Calculated properties

* D019 MoCo3 (space group P63/mmc), (0001) surface, 6.0 Å film: WC work function Φ 4.80 eV
* CrPdAs (space group Pnma), (001) surface, 15.1 Å film: v2-sregTM work function Φ 4.49 eV
* Ba2CoN2, (001) slab, film thickness ~13 Å, plane indexed on the ordered lattice: PBEsol+SOC work function Φ 1.47 eV
* Mg2InBi (100) (space group Pmmn, #59), 8.0-Å-thick slab: rev-vdW-DF2 (remark: doubtful: the k-mesh, or the interpolation on it, may be too coarse) work function Φ 3.79 eV
* Ti2Nb (001) (space group I4/mmm, #139), 17.5-Å-thick slab: HISS work function Φ 3.32 eV
* AuBi2Sb (11-20) (space group R-3m, #166), 10.7-Å-thick slab: optB86b-vdW work function Φ 4.46 eV
* MgScGa (space group Pnma), (001) surface, 8.3 Å film: LDA work function Φ 4.08 eV
* ScRuNiSi2 (space group I-4m2), (100) surface, 11.5 Å film: r2SCAN work function Φ 4.49 eV
* La3Co2Ge4 (space group C2/m), (010) surface, 8.3 Å film: HISS work function Φ 3.44 eV
* CaNi2P4 (space group Fddd), (010) surface, 6.9 Å film: WC work function Φ 3.67 eV
* ZrTa3Al2C2 (space group P3m1), (11-20) surface, 6.2 Å film: HSE06 work function Φ 3.49 eV
* Ca3Sc2HfAs6 (010) (space group C2/m, #12), 5.9-Å-thick slab: r2SCAN+SOC work function Φ 4.05 eV
* Cu2MoCl6, 2D slab: r2SCAN work function Φ 6.02 eV
* Ca3PtAl3Sn2 (10-10) (space group P-62m, #189), 6.3-Å-thick slab: r2SCAN work function Φ 3.57 eV
* CaNiO3 (11-20) (space group R-3c, #167), 8.0-Å-thick slab: PBEsol work function Φ 6.15 eV
* YOs2Si2 (space group I4/mmm), (100) surface, 8.2 Å film: vdW-DF3-opt1 work function Φ 4.70 eV
* NbRhAl2 (110) (space group P4/mmm, #123), 10.4-Å-thick slab: LDA work function Φ 4.65 eV
* LuAu4 (101) (space group I4/m, #87), 10.5-Å-thick slab: r2SCAN work function Φ 4.81 eV
* Cu2TiTe3, I substituting for Te (next to 3 Cu and 2 Ti) in a sheet, 5.56% I: r2SCAN-L (remark: doubtful) work function Φ 4.25 eV
* VMoO5 (space group Cm), (010) surface, 9.3 Å film: BLYP work function Φ 4.76 eV
* Zr2PtGe, (010) slab, thickness: approx. 8 Å, indexing: ordered cell, substitution: Pd for outermost Pt: r2SCAN work function Φ 3.71 eV
* FeIr2Pt (space group I-4m2), (100) surface, 5.7 Å film: r2SCAN work function Φ 5.23 eV
* Ca2Ir2GaAl (001) (space group C2/c, #15), 6.2-Å-thick slab: HSE06 work function Φ 3.62 eV
* Ag2Cu2TeO6 (010) (space group C2/m, #12), 8.8-Å-thick slab: PBEsol (remark: not the ground state) work function Φ 5.22 eV